Simulation summary

compound, symmetry, theory, V/N [Å3/atom]
Sr₂BiFeO₆, P2₁/m, r2SCAN+U, 13.3
orthorhombic Ti₃Sn, -, r2SCAN, 18.0
Bi₂Tc₂O₇, Ima2, r2SCAN, 13.4
LaGa₃O₆, C2/c, r2SCAN+rVV10, 12.2
BaSiBi, P1̄, r2SCAN, 35.8
Cu₅Si₂, Ibam, r2SCAN, 12.1
Ti₂NbO₅, C2/m, r2SCAN+U, 11.8
K3BAs2, P42/mnm, SCAN, 33.7
Cu₂CSe₃, C2, r2SCAN+rVV10, 19.5
Mn3MoN4, P4/mmm, r2SCAN, 10.4
SiSb₄, R3̄, r2SCAN+rVV10, 28.6
Sc2GeS5, Imm2, r2SCAN+rVV10, 21.4